## tetragonal ordered IrGa₀.₇₅Al₀.₂₅ in P4/mmm
r²SCAN results
EFG Vzz (Al): 0.22 ×10²¹ V/m²
EFG asymmetry parameter η at the Al site: 0.00
magnitude of CQ(Al): 0.770 MHz
highest Al NQR frequency: 0.231 MHz

## rhombohedral LiRhF₆ in R-3
r²SCAN results
electron effective mass: 23.00 m_e

## triclinic manganese mononitride (MnN) in P-1
r²SCAN results
ratio of bulk modulus to shear modulus: 1.47
longitudinal sound velocity vL: 6.25 km s⁻¹
transverse sound velocity: 3.74 km s⁻¹
average sound velocity: 4.13 km s⁻¹
Debye temp.: 548 K
minimal lattice thermal conductivity (k_min): 1.5 W/(m·K)

## Y2Pd5Ga in I4mm
r²SCAN results
mean net atomic charge of Y from Bader analysis: 1.75 e
mean net atomic charge of Pd from Bader analysis: -0.70 e
mean net atomic charge of Ga from Bader analysis: -0.01 e